At the GGA-PBEsol level, Hf2TiWN4 (P2/m) shows a density of states within about 0.2 eV of the Fermi level of 0.337 states/eV per atom.